r2SCAN+rVV10//rev-vdW-DF2 predicts that the (101) surface of Rh2Si in Pnma (outer planes as cut: Si/Rh/Rh/Si at depths of 0.0/0.4/1.2/1.5 Å, axes: 5.5 × 3.9 × 7.4 Å) (remark: not checked against measurements) has a work function Φ of 4.66 eV.

r2SCAN+rVV10//rev-vdW-DF2 gives a (10-12)-oriented surface of TaSi2 in No. 181 (outer planes as cut: Ta/Ta/Si/Si at depths of 0.0/0.4/0.5/0.8 Å) (remark: not checked against measurements; the surface reconstructs far from this termination) a work function Φ of 4.19 eV. Experiment gives TaSi2 (P6222) a work function of 4.71 eV (298 K).

rev-vdW-DF2 predicts that a (210)-oriented surface of RuSi in No. 221 (outer planes as cut: Ru/Si/Ru/Si at depths of 0.0/0.7/1.3/2.0 Å) (remark: not checked against measurements) has a work function Φ of 4.57 eV.

RPBE//rev-vdW-DF2 predicts that a (210)-oriented surface of NiSi2 in No. 225 (outer planes as cut: Ni/Si2/Ni/Si2 at depths of 0.0/0.6/1.2/1.8 Å) (remark: not checked against measurements) has a work function Φ of 4.34 eV. Experimentally, NiSi2 (Fm-3m) has a work function of 5.03 eV.

r2SCAN+rVV10 on rescaled PBEsol geometries gives the (6 -1 1) face of NiAl in No. 221 (unreconstructed, vicinal to Al-ended (100), second lowest-energy edge termination in PBEsol at midway chemical potentials, whose least coordinated atom is Al with 6 neighbours, stoichiometric) (remark: not checked against measurements) a work function Φ of 4.02 eV.

RPBE predicts that Ru(0001) surface alloy with 25 at.% Al in the outermost layer (remark: the added element's arrangement is assumed) has a work function Φ of 4.67 eV.

RPBE on rescaled PBEsol geometries gives a (332)-oriented surface of TiN in No. 225 (unreconstructed vicinal with (111) terraces ending in N, next-to-lowest-energy edge termination in PBEsol with chemical potentials halfway between their limits, least coordinated site 2-coordinate N, 0.33 extra N per repeat compared with bulk and terraces) (remark: not checked against measurements) a work function Φ of 6.95 eV. As measured, TiN (Fm-3m) has a work function of 3.74 eV.

LDA on rescaled PBEsol geometries predicts that a (533)-oriented surface of Mo in No. 229 (unreconstructed (211) vicinal) (remark: not checked against measurements) has a work function Φ of 4.32 eV. Experimentally, Mo (Im-3m) has a work function of 4.6 eV (approximate value).

r2SCAN+rVV10 gives a pseudomorphic Ni bilayer on the Cu(100) surface (remark: the added element's arrangement is assumed) a work function Φ of 5.03 eV.

RPBE//rev-vdW-DF2 gives the (101) surface of CuAl2 in I4/mcm (outer planes as cut: Al/Al/Cu/Al at depths of 0.0/1.2/1.5/1.9 Å, axes: 6.0 × 6.0 × 4.9 Å) (remark: not checked against measurements) a work function Φ of 3.95 eV.

r2SCAN+rVV10 gives the (110) face of platinum (remark: the slab's magnetism may be an artefact) a work function Φ of 5.28 eV.

r2SCAN+rVV10 on rescaled PBEsol geometries gives a (11-24)-oriented surface of Co in No. 194 (unreconstructed (0001) vicinal) (remark: not checked against measurements) a work function Φ of 4.39 eV. Measurements on Co (phase not stated) find a work function of 5 eV (clean surface in vacuum).

RPBE//rev-vdW-DF2 predicts that a (110)-oriented surface of ZrAl3 in No. 139 (outer planes as cut: Al4/Al2Zr2/Al4/Al2Zr2 at depths of 0.0/1.4/2.8/4.3 Å, axes: 4.0 × 4.0 × 17.3 Å) (remark: not checked against measurements) has a work function Φ of 4.00 eV. Experimentally, ZrAl3 (phase not stated) has a work function of 3.31 eV (1400 K, approximate).

RPBE gives W(110) with Co in a quarter of its top layer (remark: the added element's arrangement is assumed) a work function Φ of 4.51 eV.

r2SCAN+rVV10 gives Ta(110) surface alloy with 25 at.% Bi in the outermost layer (remark: the added element's arrangement is assumed) a work function Φ of 4.08 eV.

rev-vdW-DF2 predicts that a (010)-oriented surface of PtSi in No. 62 (axes: 5.7 × 3.6 × 6.0 Å) (remark: not checked against measurements) has a work function Φ of 5.11 eV. Measurements on PtSi (Pnma) find a work function of 5.4 eV (approximate mid-value of reported values).

rev-vdW-DF2 predicts that a (110)-oriented surface of NbAl3 in No. 139 (outer planes as cut: Al2/AlNb/Al2/AlNb at depths of 0.0/1.4/2.7/4.1 Å, axes: 3.8 × 3.8 × 8.6 Å) (remark: not checked against measurements) has a work function Φ of 4.06 eV.

DFT-r2SCAN predicts that a (11-20)-oriented surface of Be in No. 194 (slab thickness 15.8 Å, relaxed 1×1 surface cell, interlayer spacing at the cut 1.13 Å) has a work function Φ of 3.92 eV. Experimentally, Be (hcp, P63/mmc) has a work function of 4.98 eV.

rev-vdW-DF2 gives a (101)-oriented surface of Ni2Si in No. 62 (outer planes as cut: Ni/Ni/Si/Ni at depths of 0.0/0.9/1.1/1.4 Å, axes: 5.0 × 3.7 × 7.0 Å) (remark: not checked against measurements) a work function Φ of 4.88 eV. Measurements on Ni2Si (Pnma) find a work function of 4.94 eV.

optB88-vdW//rev-vdW-DF2 predicts that a (10-10)-oriented surface of NbSi2 in No. 181 (outer planes as cut: Si/Nb2/Si/Si2 at depths of 0.0/0.8/1.5/2.2 Å) (remark: not checked against measurements) has a work function Φ of 4.47 eV. Experiment gives NbSi2 (P6222) a work function of 4.34 eV.

rev-vdW-DF2 gives a (10-13)-oriented surface of VSi2 in No. 180 (outer planes as cut: V2/Si/Si2/V at depths of 0.0/0.3/0.6/0.9 Å) (remark: not checked against measurements) a work function Φ of 4.01 eV. When VSi2 (P6222) is measured, the work function is 3.2 eV (298 K).

RPBE on rescaled PBEsol geometries predicts that the (7 7 -1) surface of Ag in Fm-3m (unreconstructed, vicinal to (110)) (remark: not checked against measurements) has a work function Φ of 3.96 eV.

RPBE//rev-vdW-DF2 predicts that a (011)-oriented surface of RhSi in No. 62 (outer planes as cut: Rh2/Si2/Si2/Rh2 at depths of 0.0/0.7/1.8/2.5 Å, axes: 5.6 × 3.1 × 6.4 Å) (remark: not checked against measurements) has a work function Φ of 4.24 eV.

rev-vdW-DF2 gives a (110)-oriented surface of IrAl in No. 221 (remark: not checked against measurements) a work function Φ of 5.17 eV.

RPBE//rev-vdW-DF2 predicts that a (110)-oriented surface of Mo5Si3 in No. 140 (outer planes as cut: Mo2/Mo2Si2/Mo2/Si at depths of 0.0/1.4/2.7/3.6 Å, axes: 9.7 × 9.7 × 4.9 Å) (remark: not checked against measurements) has a work function Φ of 3.63 eV.

rev-vdW-DF2 predicts that a (310)-oriented surface of CoSi in No. 198 (outer planes as cut: Co/Si/Si/Co at depths of 0.0/0.1/0.3/0.5 Å) (remark: not checked against measurements) has a work function Φ of 4.95 eV. When CoSi (P213) is measured, the work function is 4.87 eV (polycrystal).

LDA on rescaled PBEsol geometries gives the (4 4 -1) face of RuAl in No. 221 (unreconstructed stepped surface with (110) terraces, edge termination favoured by PBEsol at midpoint chemical potentials, minimum coordination number 7 (on Al), Al-enriched by 0.5 atoms per period vs. bulk and terraces) (remark: not checked against measurements) a work function Φ of 4.90 eV.

optB88-vdW//rev-vdW-DF2 gives a (201)-oriented surface of NiSi in No. 62 (outer planes as cut: Si/Si/Ni/Si at depths of 0.0/0.3/0.6/0.8 Å, axes: 5.2 × 3.4 × 5.6 Å) (remark: not checked against measurements) a work function Φ of 4.96 eV. Experimentally, NiSi (Pnma) has a work function of 4.82 eV.

RPBE predicts that Ir(111) with Ga in a quarter of its top layer (remark: the added element's arrangement is assumed) has a work function Φ of 5.00 eV.

RPBE on rescaled PBEsol geometries predicts that the (5 -1 1) face of Rh in No. 225 (unreconstructed (100) vicinal) (remark: not checked against measurements) has a work function Φ of 4.71 eV.

DFT-r2SCAN gives the (11-20) surface of WC in P-6m2 (WC-type structure, 16.0 Å slab, relaxed in the 1×1 cell, cut between atomic planes 1.46 Å apart, with W and C outermost on both sides) (remark: r2SCAN probably overstates the clean faces' magnetism) a work function Φ of 4.80 eV. In the lab, WC (P-6m2) shows a work function of 4.3 eV (approximate value).

optB88-vdW//rev-vdW-DF2 gives the (110) surface of CuAl in C2/m (outer planes as cut: Cu/Cu/Cu/Al at depths of 0.0/0.4/0.8/1.0 Å, axes: 12.1 × 4.1 × 6.9 Å) (remark: not checked against measurements) a work function Φ of 4.61 eV.